Computed values

crystal; symmetry; case; theory; DOS within ~0.2 eV of EF [states/eV per atom]; mean Fermi speed [10⁵ m/s]
PdPtSr₂; R3m; constrained to the Sr₂PdCu lattice; MS0; 0.625; 2.896